Within HSE06 ΔSCF on r²SCAN+rVV10 geometries, a surface O atom (bonded to Al, and to In of the adsorbate; accepting an H bond from N, accepting an H bond from O; level with the adsorbate-free surface's top heavy atom) beside the adsorbed product of the step O-H* + InMe3 → O-InMe2* + CH4 on AlN(10-10) with 1 ML of OH on Al and 1 ML of H on N (1 ML = one per top-layer atom of that element) (coverage 1.08 per nm²) (remark: its lab check passed, but had no case like this; the surface is metastable, as it has a lower form; the product may have lower forms) is found to have an O 1s binding energy (referenced to the vacuum level of the adsorbate-free surface, calibrated to one measured line) of 534.03 eV. A surface O atom (bonded to Si, and to Si of the adsorbate; 0.9 Å below the adsorbate-free surface's top heavy atom) beside reacted SiH3(NMe2) (split into C2H8NSi (on O) and H (on Si)) on dried amorphous SiO2 substrate with exposed, strained silicon sites and 1.4 × 10¹⁴ free OH groups per cm² (coverage 0.69 per nm²) was studied in HSE06 ΔSCF on r²SCAN+rVV10 geometries (remark: its lab check passed, but had no case like this; one small patch, and a learned potential made the glass; the surface is metastable, as it has a lower form; other products may be lower), where its O 1s binding energy (referenced to the vacuum level of the adsorbate-free surface, calibrated to one measured line) equals 537.84 eV and its XPS chemical shift of O 1s from the substrate component equals -0.32 eV. Within r²SCAN ΔSCF on r²SCAN+rVV10 geometries, a surface O atom (bonded to H and Hf, and to Ta of the adsorbate; donating an H bond to O; 1.7 Å below the adsorbate-free surface's top heavy atom) beside the adsorbed product of the step O-H* + TaCl5 → O-TaCl4* + HCl on amorphous HfO2 with 6.7 OH per nm² (coverage 0.84 per nm²) (remark: its lab check passed, but had no case like this; one small patch, and a learned potential made the glass; the product may have lower forms) is found to have an O 1s binding energy (referenced to the vacuum level of the adsorbate-free surface, calibrated to one measured line) of 536.40 eV, a XPS chemical shift of O 1s from the substrate component of 2.05 eV, an O 1s BE shift from the substrate line (initial-state part only) of 1.27 eV and a final-state term of ΔEB(O 1s) relative to the substrate peak of 0.78 eV. Within PBEsol ΔSCF on r²SCAN+rVV10 geometries, a surface O atom (bonded to H and Zn, and to Al of the adsorbate; donating an H bond to O; 0.7 Å above the adsorbate-free surface's top heavy atom) beside reacted AlMe3 (split into C2H6Al (on O) and CH3 (on Zn)) on hydroxylated wurtzite ZnO(0001), with 5.6 bridging OH per nm² (coverage 0.92 per nm²) (remark: its lab check passed, but had no case like this; the slab has an unscreened polarization field; the slab's own field lowers the top's lines by roughly 0.2 eV against the substrate's; other products may be lower) is found to have an O 1s binding energy (referenced to the vacuum level of the adsorbate-free surface, calibrated to one measured line) of 534.58 eV and a XPS chemical shift of O 1s from the substrate component of 1.05 eV. A surface O atom (bonded to H, and to Hf of the adsorbate; 0.2 Å below the adsorbate-free surface's top heavy atom) beside reacted Hf(NMe2)4 (turned into C8H26HfN4O (with H2O from the slab, on Ge and O)) on Ge(100)-2×1 surface saturated with H–Ge–Ge–OH dimers, all oriented the same way within a row (coverage 0.78 per nm²) was studied in HSE06 ΔSCF on r²SCAN+rVV10 geometries (remark: its lab check passed, but had no case like this; other products may be lower), where its O 1s binding energy (referenced to the vacuum level of the adsorbate-free surface, calibrated to one measured line) equals 534.74 eV. A surface O atom (bonded to H and 2 Al, and to Hf of the adsorbate; donating 2 H bonds to O; level with the adsorbate-free surface's top heavy atom; one of 2 alike) beside the adsorbed product of the step O-H* + Hf(NEtMe)4 → O-Hf(NEtMe)3* + HNEtMe on hydroxylated (0001) surface of α-Al2O3 with a bridging OH density of 15.3 nm⁻² (coverage 0.73 per nm²) was studied in PBEsol ΔSCF on r²SCAN+rVV10 geometries (remark: its lab check passed, but had no case like this; the product may have lower forms), where its O 1s binding energy (referenced to the vacuum level of the adsorbate-free surface, calibrated to one measured line) equals 535.67 eV and its XPS chemical shift of O 1s from the substrate component equals 1.33 eV. Within PBEsol ΔSCF on r²SCAN+rVV10 geometries, a surface O atom (bonded to H and 2 La; accepting an H bond from O; 0.2 Å above the adsorbate-free surface's top heavy atom) beside intact adsorbed HCOOH on (0001)-oriented hexagonal La2O3 with a hydroxylated surface carrying 10.0 OH sites per nm² (coverage 0.83 per nm²) (remark: its lab check passed, but had no case like this; one of several forms of this termination; the surface is metastable, as it has a lower form; at best metastable, as a reacted form is lower; a bond of the surface opens; a little less sure, as it converged slowly) is found to have an O 1s binding energy (referenced to the vacuum level of the adsorbate-free surface, calibrated to one measured line) of 534.63 eV. An O atom (in C11H10Co2O5; bonded to C, and to 3 W of the surface) of the adsorbed product of the step CCTBA → CO* + C11H10Co2O5* (CCTBA dissociates at its Co-C bond) on bare W(110) surface (coverage 0.88 per nm²) was studied in r²SCAN ΔSCF on r²SCAN+rVV10 geometries (remark: its lab check passed, but had no case like this; the product may have lower forms), where its binding energy of the O 1s photoemission line (zero at the Fermi level, calibrated using one measured line) equals 532.14 eV. An O atom (bonded to Ru) of intact adsorbed RuO4 on bare Pt(111) surface (coverage 0.94 per nm²) was studied in PBEsol ΔSCF on r²SCAN+rVV10 geometries (remark: its lab check passed, but had no case like this; a charge-transfer final state, so the main line may lie higher), where its binding energy of the O 1s photoemission line (zero at the Fermi level, calibrated using one measured line) equals 529.38 eV. Within PBEsol ΔSCF on r²SCAN+rVV10 geometries, an O atom (bonded to Ru) of intact adsorbed RuO4 on bare Al(111) (coverage 0.91 per nm²) (remark: its lab check passed, but had no case like this; at best metastable, as a reacted form is lower; a charge-transfer final state, so the main line may lie higher) is found to have a binding energy of the O 1s photoemission line (zero at the Fermi level, calibrated using one measured line) of 529.98 eV. Within r²SCAN ΔSCF on r²SCAN+rVV10 geometries, a surface O atom (bonded to 2 Ga, and to Zr of the adsorbate; 1.6 Å below the adsorbate-free surface's top heavy atom) beside the adsorbed product of the step O-H* + Zr(NMe2)4 → O-Zr(NMe2)3* + HNMe2 on hydroxylated (010) face of beta-Ga2O3 bearing 5.8 terminal and 5.8 bridging OH groups per square nanometer (coverage 0.73 per nm²) (remark: its lab check passed, but had no case like this; the product may have lower forms) is found to have an O 1s binding energy (referenced to the vacuum level of the adsorbate-free surface, calibrated to one measured line) of 535.02 eV, a XPS chemical shift of O 1s from the substrate component of -0.72 eV, an O 1s BE shift from the substrate line (initial-state part only) of -0.56 eV and a final-state term of ΔEB(O 1s) relative to the substrate peak of -0.16 eV. An O atom (in C3CoO3; bonded to C) of reacted Co(CO)3(NO) (split into C3CoO3 (on Si and Ti), N (on Si and Ti) and O (on Si and Ti)) on TiSi2(001) (Strukturbericht C54, clean surface) (coverage 0.64 per nm²) was studied in PBEsol ΔSCF on r²SCAN+rVV10 geometries (remark: its lab check passed, but had no case like this; the thin slab distorts; the surface is metastable, as it has a lower form; other products may be lower), where its binding energy of the O 1s photoemission line (zero at the Fermi level, calibrated using one measured line) equals 532.61 eV. A surface O atom (bonded to Ta, and to Zr of the adsorbate; 0.4 Å below the adsorbate-free surface's top heavy atom) beside the adsorbed product of the step O-H* + ZrCp(NMe2)3 → O-Zr(C5H5)(NMe2)2* + HNMe2 on amorphous Ta2O5 with a surface OH density of 4.7 nm⁻² (coverage 0.79 per nm²) was studied in HSE06 ΔSCF on r²SCAN+rVV10 geometries (remark: its lab check passed, but had no case like this; one small patch, and a learned potential made the glass; the surface is metastable, as it has a lower form; the product may have lower forms), where its O 1s binding energy (referenced to the vacuum level of the adsorbate-free surface, calibrated to one measured line) equals 535.56 eV and its XPS chemical shift of O 1s from the substrate component equals 0.25 eV. A surface O atom (bonded to H and Ti, and to Ti of the adsorbate; donating an H bond to O; 0.3 Å below the adsorbate-free surface's top heavy atom) beside the adsorbed product of the step O-TiF3* + H2O → O-TiF2(OH)* + HF (earlier: TiF4 binds at O-H and loses F as HF) on hydroxylated anatase TiO2(001), with 4.7 terminal OH per nm² (coverage 0.78 per nm²) was studied in HSE06 ΔSCF on r²SCAN+rVV10 geometries (remark: its lab check passed, but had no case like this; the real surface's full reconstruction is left out; the product may have lower forms), where its O 1s binding energy (referenced to the vacuum level of the adsorbate-free surface, calibrated to one measured line) equals 536.69 eV and its XPS chemical shift of O 1s from the substrate component equals 0.93 eV. Within r²SCAN ΔSCF, an O atom (bonded to 1 Hf at 2.04 Å and 2 Zr at 2.15 to 2.16 Å; 3.3 Å from the defect's centre; 3.6 Å into the orthorhombic Hf0.5Zr0.5O2 from the electrode's outer plane that the polarization points towards) at an O vacancy (2.0 Å into the orthorhombic Hf0.5Zr0.5O2 from the electrode's outer plane that the polarization points towards) in a stack of orthorhombic Hf0.5Zr0.5O2 MIM structure with W(001) electrodes (remark: atoms' shifts narrowly missed their lab check; one small model of the interface; the oxide's binding energies are probably too high) is found to have an O 1s CEBE (zero at EF, scale calibrated to one measured line) of 530.78 eV. An O atom (bonded to H and Si, and to Si of the surface) of intact adsorbed SiMe3(OH) on bare NiSi(010), in the setting Pnma, whose b is the shortest axis (coverage 0.89 per nm²) was studied in PBEsol ΔSCF on r²SCAN+rVV10 geometries (remark: its lab check passed, but had no case like this; the thin slab distorts; the surface is metastable, as it has a lower form), where its binding energy of the O 1s photoemission line (zero at the Fermi level, calibrated using one measured line) equals 533.43 eV. Within r²SCAN ΔSCF on r²SCAN+rVV10 geometries, a surface O atom (bonded to Ru, and to Si of the adsorbate; 0.9 Å above the adsorbate-free surface's top heavy atom) beside the adsorbed product of the step Si2Cl6 → SiCl3* + SiCl3* (SiCl3 = trichlorosilyl) on (2×2)-O/Ru(0001) (0.25 ML, hcp hollow) (coverage 0.99 per nm²) (remark: its lab check passed, but had no case like this; the product may have lower forms) is found to have a binding energy of the O 1s photoemission line (zero at the Fermi level, calibrated using one measured line) of 530.20 eV. Within PBEsol ΔSCF on r²SCAN+rVV10 geometries, a surface O atom (bonded to 3 Zr, and to Hf of the adsorbate; 0.7 Å below the adsorbate-free surface's top heavy atom) beside intact adsorbed HfCp2Cl2 on hydroxylated m-ZrO2(-111) slab with 4.5 bridge-bonded OH per nm² of surface (coverage 0.75 per nm²) (remark: its lab check passed, but had no case like this; partly dissociated, with a bond stretched by over 18%; at best metastable, as a reacted form is lower; a bond of the surface opens) is found to have an O 1s binding energy (referenced to the vacuum level of the adsorbate-free surface, calibrated to one measured line) of 534.74 eV and a XPS chemical shift of O 1s from the substrate component of -0.09 eV. An O atom (bonded to C; one of 3 alike) of intact adsorbed Co(CO)3(NO) on bare Cu(111) (coverage 1.14 per nm²) was studied in r²SCAN ΔSCF on r²SCAN+rVV10 geometries (remark: its lab check passed, but had no case like this), where its binding energy of the O 1s photoemission line (zero at the Fermi level, calibrated using one measured line) equals 532.36 eV.